Computed values

DFT-PBE run on CsCuZrS3 [Cmcm] finished: magnetic moment = 0.00 μB per atom
a study of an altermagnet's splitting in HSE06 (with r2SCAN+rVV10's k-mesh correction) run on Cl6K2Tc [P21/c] finished: mean altermagnetic splitting in HSE06 = 0.005 eV
DFT-HSE06 run on tetragonal FTl [P4/nmm] finished: formation energy = -1.74 eV per atom; vs experiment: FTl (Pbcm): formation enthalpy -324.7 kJ/mol (298 K)
DFT-r2SCAN run on CaIn2Ir [Cmcm] finished: density = 8.57 g/cm³, energy above competing phases = -38 meV/atom, cohesive energy = 4.06 eV/atom, states at Fermi level = 0.49 per eV per atom
r2SCAN+rVV10 run on Be4MnNi3 [I4/mmm] finished: magnetic moment = 0.31 μB per atom
DFT-r2SCAN run on BeLuRh [P63/mmc] finished: formation energy = -0.64 eV per atom
r2SCAN+U run on CoCrO5P [P4122] finished: largest atomic moment = 2.62 μB, magnetisation = 0.00 T, lead of parallel spins over the best other order = -15 meV per magnetic atom
DFT-HSE06 run on Ag2BaO2 [I41/amd] finished: computed band gap = 3.09 eV
r2SCAN+U run on FeNbO4 [C2/m] finished: shear modulus = 61 GPa, Young's modulus = 165 GPa
r2SCAN+U run on F6Mn2Na [P1] finished: density = 3.39 g/cm³, energy above competing phases = 41 meV/atom, states at Fermi level = 0.12 per eV per atom
r2SCAN+U run on CrFe2LiO4 [C2] finished: computed least direct gap = 1.92 eV
DFT-r2SCAN run on Cu2Mg Laves phase finished: formation energy = -0.13 eV per atom; vs experiment: formation enthalpy -35.1 kJ/mol (cubic, 298 K)